Calculated properties

r2SCAN ΔSCF on r2SCAN+rVV10 geometries gives a surface Ru atom (bonded to 6 Al and 4 Ru, and to I of the adsorbate; level with the adsorbate-free surface's top heavy atom; one of 6 alike) beside reacted TiI4 (split into I3Ti (on Al and Ru) and I (on Al and Ru)) on clean RuAl(110) (coverage 1.00 per nm²) (remark: its lab check passed, but had no case like this; other products may be lower) a ΔEB(Ru 3d5/2) relative to the substrate line of -0.12 eV, a Ru 3d5/2 core-level shift excluding final-state screening, relative to the same line of the substrate of 0.00 eV and a screening component of the substrate-referenced ruthenium 3d5/2 binding-energy shift of -0.12 eV.